First-principles data

crystal & symmetry & theory & result \\
\hline
MgNiIrSn & I-4m2 & r2SCAN meta-GGA & mean Bader basin volume (Mg) 5.1 Å³; mean Bader basin volume (Ni) 14.4 Å³; mean Bader basin volume (Ir) 24.0 Å³; mean Bader basin volume (Sn) 17.2 Å³ \\
V4O3F9 & P1 & r²SCAN+U & mean Bader basin volume (V) 7.1 Å³; mean Bader basin volume (O) 14.7 Å³; mean Bader basin volume (F) 13.9 Å³ \\
TaNi2Te2S & P21/m & r²SCAN+rVV10 & mean Bader basin volume (Ni) 12.2 Å³; mean Bader basin volume (Ta) 13.9 Å³; mean Bader basin volume (Te) 32.2 Å³; mean Bader basin volume (S) 24.1 Å³ \\
NiCu5In2 & P4/mmm & r2SCAN meta-GGA & mean Bader basin volume (Ni) 13.0 Å³; mean Bader basin volume (Cu) 12.8 Å³; mean Bader basin volume (In) 15.7 Å³ \\
CuSb & Cmcm & r2SCAN meta-GGA & mean Bader basin volume (Cu) 15.0 Å³; mean Bader basin volume (Sb) 27.0 Å³ \\
Sr2Ag16In & R3m & r2SCAN meta-GGA & mean Bader basin volume (Sr) 20.0 Å³; mean Bader basin volume (Ag) 20.3 Å³; mean Bader basin volume (In) 21.2 Å³ \\
BaAuCrTe3 & P21/m & r²SCAN+rVV10 & mean Bader basin volume (Ba) 27.4 Å³; mean Bader basin volume (Au) 22.5 Å³; mean Bader basin volume (Cr) 12.8 Å³; mean Bader basin volume (Te) 36.6 Å³ \\
Nb5ZnB2 & I4/mcm & r2SCAN meta-GGA & mean Bader basin volume (Nb) 15.2 Å³; mean Bader basin volume (Zn) 16.7 Å³; mean Bader basin volume (B) 11.3 Å³ \\
Gd2ZrO5 & Cmcm & r2SCAN meta-GGA & mean Bader basin volume (Gd) 15.8 Å³; mean Bader basin volume (Zr) 10.8 Å³; mean Bader basin volume (O) 17.3 Å³ \\
PbUS3 & Pnma & r²SCAN+rVV10 & mean Bader basin volume (Pb) 26.8 Å³; mean Bader basin volume (U) 19.8 Å³; mean Bader basin volume (S) 29.4 Å³ \\
Rb3Ag2CaCl9 & P-3m1 & r²SCAN+rVV10 & mean Bader basin volume (Rb) 29.2 Å³; mean Bader basin volume (Ag) 15.5 Å³; mean Bader basin volume (Ca) 12.3 Å³; mean Bader basin volume (Cl) 30.9 Å³ \\
Ta6Mo5Sb & Immm & r2SCAN meta-GGA & mean Bader basin volume (Ta) 15.7 Å³; mean Bader basin volume (Mo) 17.9 Å³; mean Bader basin volume (Sb) 21.9 Å³ \\
Tm2YbS4 & Pnma & r2SCAN meta-GGA & mean Bader basin volume (Tm) 14.3 Å³; mean Bader basin volume (Yb) 16.0 Å³; mean Bader basin volume (S) 28.0 Å³ \\
Ra2SrSc2O6 & I4/mmm & r2SCAN meta-GGA & mean Bader basin volume (Ra) 27.1 Å³; mean Bader basin volume (Sr) 16.3 Å³; mean Bader basin volume (Sc) 9.4 Å³; mean Bader basin volume (O) 15.5 Å³ \\
Ba2Mg4Sn3Ge & P-4m2 & r2SCAN meta-GGA & mean Bader basin volume (Ba) 29.7 Å³; mean Bader basin volume (Mg) 8.3 Å³; mean Bader basin volume (Sn) 51.0 Å³; mean Bader basin volume (Ge) 37.5 Å³ \\
CaAl7 & Fm-3m & r2SCAN meta-GGA & mean Bader basin volume (Ca) 12.2 Å³; mean Bader basin volume (Al) 18.7 Å³ \\